Compound & Space group & System & Functional & Result \\
\hline
Mg$_2$PN$_3$ & Cmc2$_1$ & +2.4% biaxial strain in the (100) plane & MACE-MPA-0 (machine-learned potential) & strain energy 10.90 meV per atom; average in-plane normal stress (+ tensile, − compressive) 6.484 GPa \\
Ge$_3$SiC & Ima2 & - & PBEsol & cell volume per atom 17.6 A^3/atom \\